Within optB88-vdW//r2SCAN+rVV10, the reaction aniline → NHPh* + H* (by N-H scission, opening one of the surface's Si-Si bonds) on Si(100)-(2×1):OH,H (one pair per dimer, OH confined to one side of the dimer row) (1.18 nm² cell) (remark: not checked against measurements) is found to have an energy change from isolated reactants to adsorbed products, surface annealed of -0.94 eV.
the reaction CH3NH* → CH3* + NH* on Ir(111) was studied in r2SCAN+rVV10//rev-vdW-DF2 (remark: not checked against measurements), where its ΔE_r (each adsorbed species calculated separately) equals -0.34 eV.
The reaction [C5HF6O2]* + HfCl4 → Cl* + [C5HF6O2]HfCl3* at a full inhibitor layer of hexafluoroacetylacetone (enol) (bound by Hhfac → C5HO2F6* + ½ H2; 2.5 per nm²) on bare ruthenium(0001) (1.57 nm² cell) was studied in rev-vdW-DF2//r2SCAN+rVV10 (remark: not checked against measurements), where its final-state energy with products adsorbed, relative to reactants at infinite separation equals -0.15 eV.
Within optB88-vdW//rev-vdW-DF2, the reaction Hf(NH)Cl3* → HfCl3* + NH* on Hf/N-terminated HfN(100) (remark: this method puts whole depositions too far uphill; the program warned about an electronic state) is found to have a ΔE_r (each adsorbed species calculated separately) of 2.23 eV.
Within RPBE//rev-vdW-DF2, the elementary step MoO₂(CH₃)F* + * → MoO₂F* + CH₃* on Mo(110) (remark: this method puts whole depositions too far uphill) is found to have a ΔE_r (each adsorbed species calculated separately) of -0.61 eV.
The reaction O-H* + O-Hf(OH)3* → (O)2Hf(OH)2* + H2O (condensation; following O-H* + HfCl4 → O-HfCl3* + HCl and then O-HfCl3* + H2O → O-HfCl2(OH)* + HCl and then O-HfCl2(OH)* + H2O → O-HfCl(OH)2* + HCl and then O-HfCl(OH)2* + H2O → O-Hf(OH)3* + HCl; the grafted Hf is bonded to one O and one OH of the surface) on amorphous SiO2 with 4.1 OH per nm² (1.45 nm² cell) was studied in ωB97M-V//r2SCAN+rVV10 (remark: not checked against measurements; may be largely strain; one patch of a glass that a learned potential made), where its ΔE_rxn (separated products) equals 0.46 eV, its energy of reaction to the adsorbed products (desorption not included) equals -0.06 eV and its desorption energy of the gaseous product equals 0.52 eV.
Within optB88-vdW//rev-vdW-DF2, Al(CH₃)Cl(ads) → Al(CH₃)(ads) + Cl(ads) on the W(110) surface (remark: this method puts whole depositions too far uphill; a bond is so stretched that an adsorbate may be little more than its pieces) is found to have a ΔE_r (each adsorbed species calculated separately) of -0.35 eV.
the reaction Ti(CH3CH(CH3)O)4(NH2)* → Ti(CH3CH(CH3)O)3(NH2)* + CH3CH(CH3)O* on N/Ti-terminated TiN(100) was studied in r2SCAN+rVV10//rev-vdW-DF2 (remark: this method puts whole depositions too far uphill), where its ΔE_r (each adsorbed species calculated separately) equals 0.11 eV.
SiFN(CH₃)₂* dissociation to SiN(CH₃)₂* + F* over the Ru/Si-terminated CsCl-type RuSi(110) slab was studied in r2SCAN+rVV10//rev-vdW-DF2 (remark: not checked against measurements), where its ΔE_r (each adsorbed species calculated separately) equals 0.78 eV.
the reaction Mo(CH3C(CH2)(CH3)N)((CH3)3CN)* → Mo((CH3)3CN)* + CH3C(CH2)(CH3)N* on Si-terminated hexagonal MoSi2(10-11) was studied in RPBE//rev-vdW-DF2 (remark: this method puts whole depositions too far uphill), where its ΔE_r (each adsorbed species calculated separately) equals -0.12 eV.
The reaction O-H* + MoCl5 → O-MoCl4* + HCl at a full inhibitor layer of butylphosphonic acid (bound by BuPO3H2 + OH* → PC4H10O3* + H2O; 1.4 per nm²) on amorphous WO₃ with 4.1 × 10¹⁴ OH/cm² (model of W native oxide) (1.46 nm² cell) was studied in HSE06-D3(BJ)//r2SCAN+rVV10 (remark: not checked against measurements; one patch of a glass that a learned potential made; the separated products may be too high), where its reaction energy to the fully separated products, referenced to the separated reactants equals 0.56 eV.
CCHCHCHC(ads) → CCHCHCC(ads) + H(ads) on Al₃Sc(111) with mixed Al/Sc termination was studied in optB88-vdW//rev-vdW-DF2 (remark: not checked against measurements), where its ΔE_r (each adsorbed species calculated separately) equals 0.42 eV.
The reaction Hf(NMe2)4 → C8H23HfN4* + H* (by C-H scission; Hf(NMe2)4 = tetrakis(dimethylamido)hafnium) at a full inhibitor layer of methanesulfonic acid (bound by MeSO3H → CH3SO3* + ½ H2; 5.4 per nm²), less one molecule per cell, on bare copper(111) (1.48 nm² cell) was studied in rev-vdW-DF2//r2SCAN+rVV10 (remark: not checked against measurements; the inhibitors move aside, over an unknown barrier; the reference layer relaxed to a lower form), where its final-state energy with products adsorbed, relative to reactants at infinite separation equals -1.56 eV.
Within RPBE//rev-vdW-DF2, the reaction cyclo[CH2CH2CH2CH2CH2CH2CHCH]* → cyclo[CH2CH2CH2CHCH2CH2CHCH]* + H* on Al-terminated θ-CuAl2(001) (remark: not checked against measurements) is found to have a ΔE_r (each adsorbed species calculated separately) of 0.84 eV.
Within HSE06-D3(BJ)//r2SCAN+rVV10, the reaction MoCl5 → MoCl4(NH)* + Cl* (in which its Mo-Cl bond parts, with what it took from the surface in brackets) on AlN(0001) with 0.75 ML NH₂ + 0.25 ML NH₃ on the surface Al atoms (1.00 nm² cell) (remark: not checked against measurements; other bonds change too; the polar slab has an unscreened field) is found to have an energy change from isolated reactants to adsorbed products, surface annealed of -3.21 eV.
the reaction Al(C2H5)(EtCp)* → Al(EtCp)* + C2H5* on Al/Ni-terminated NiAl(110) was studied in optB88-vdW//rev-vdW-DF2 (remark: this method puts whole depositions too far uphill), where its ΔE_r (each adsorbed species calculated separately) equals -0.08 eV.
Within RPBE//rev-vdW-DF2, the reaction SiBr3* → SiBr2* + Br* on Si-terminated C49-TiSi2(021) (axes a < c < b) (remark: not checked against measurements) is found to have a ΔE_r (each adsorbed species calculated separately) of -0.66 eV.
The etch step (*Cl)2(*O)(*OH)TiCl2 → the surface without it + TiCl4(g) (TiCl4 leaving; once the site has reacted with 4 HCl) on unmodified anatase TiO₂(101) (1.16 nm² cell) was studied in ωB97M-V//r2SCAN+rVV10 (remark: not checked against measurements), where its reaction energy including product desorption equals 1.86 eV, its ΔE_rxn before desorption of the products equals 1.15 eV and its product desorption energy equals 0.71 eV.
The reaction O-[C6H11]* + Hf(NMe2)4 → O-Hf(NMe2)3* + [C6H11]NMe2 (Hf(NMe2)4 = tetrakis(dimethylamido)hafnium) at a full inhibitor layer of 3-hexyne (bound by hexyne + H* → C6H11*; 2.5 per nm²) on amorphous HfO₂ with 6.7 OH per 100 Å² of surface (1.19 nm² cell) was studied in r2SCAN+rVV10 (remark: not checked against measurements; one patch of a glass that a learned potential made), where its final-state energy with products adsorbed, relative to reactants at infinite separation equals -0.72 eV.
Within RPBE//rev-vdW-DF2, cyclo[CH(O)CHCH₂CH₂CHCH]* → chd* + O* on Rh(211) (chd: 1,3-cyclohexadiene) (remark: not checked against measurements) is found to have a ΔE_r (each adsorbed species calculated separately) of -1.62 eV.
*NbCl₅ + *SiCl₃ → *NbCl₄ + *SiCl₄ on Si-terminated NbSi₂(101̄2) was studied in optB88-vdW//rev-vdW-DF2 (remark: this method puts whole depositions too far uphill), where its ΔE_r (each adsorbed species calculated separately) equals 0.46 eV.
Within RPBE//rev-vdW-DF2, the reaction Ta(NH3)I2* → TaI2* + NH3* on N-terminated ε-TaN(10-11) (remark: this method puts whole depositions too far uphill) is found to have a ΔE_r (each adsorbed species calculated separately) of -0.14 eV.
Within HSE06-D3(BJ)//r2SCAN+rVV10, the reaction H* + H* → H2(g) (recombinative desorption) at two neighbouring top atoms (Ga-H and Ga-H) on H-covered GaN(0001), strained by −3.0% in its plane (H on three top atoms in four, 0.99 nm² cell) (remark: not checked against measurements) is found to have a ΔE_rxn (separated products) of 2.57 eV, an energy of reaction to the adsorbed products (desorption not included) of 2.33 eV and a desorption energy of the gaseous product of 0.24 eV.
Within rev-vdW-DF2 on r2SCAN+rVV10 geometries, the reaction Si-H + HBr → Si-Br + H2 of one molecule with one Si-H bond in amorphous Si₄₄N₆₂H₂₆ (a model of SiN:H at 20 at.% H concentration) (at one 1.48 Å bond picked as typical, with the attacked Si bonded to 1 H and 3 N, and the leaving H to 1 Si) (remark: the same calculation in r2SCAN+rVV10 missed its lab check on reaction energies; the glass is a bond-switching model) is found to have a reaction energy (relative to the gas-phase molecule and pristine glass, by-product in the gas phase, negative if exothermic) of -0.01 eV.